Calculated properties

tetragonal MgPd(1 1 2) in P4/mmm / r2SCAN meta-GGA / electron work function: 3.9 eV
tetragonal Ba<sub>2</sub>Ge<sub>2</sub>MgO<sub>7</sub> in P-42<sub>1</sub>m / r2SCAN meta-GGA / density: 4.71 g/cc / decomposition energy (negative if stable): -16 meV per atom / crystal binding energy relative to isolated atoms: 5.36 eV per atom
trigonal Ta<sub>2</sub>Te(0001) in P-3m1 / r2SCAN+rVV10 / surface energy σ: 0.2 J/m²
cubic Co<sub>4</sub>Gd<sub>3</sub>Ge<sub>4</sub> in I-43m / r2SCAN meta-GGA / largest atom-resolved magnetic moment: 7.15 Bohr magnetons / μ<sub>0M</sub>: 0.00 T / absolute value of the spin polarization at E<sub>F</sub>: 0.00 % / energetic preference for ferromagnetism over the lowest-lying alternative ordering: -40 meV per magnetic atom
tetragonal IrO<sub>4</sub>Ta(3 0 1) in I4<sub>1</sub>md / r2SCAN meta-GGA (remark: may be polar) / surface energy σ: 1.7 J/m²
monoclinic N<sub>3</sub>Th<sub>2</sub>Zr<sub>2</sub> in C2/m / r2SCAN meta-GGA / total magnetic moment per atom: 0.0 Bohr magnetons per atom
monoclinic As<sub>2</sub>LaP<sub>3</sub> in P2<sub>1</sub>/m / r2SCAN+rVV10 / formation enthalpy: -0.6 eV per atom
rhombohedral AlAsCdSe in R3m / r2SCAN meta-GGA / density: 4.80 g/cc / decomposition energy (negative if stable): 14 meV per atom / crystal binding energy relative to isolated atoms: 3.20 eV per atom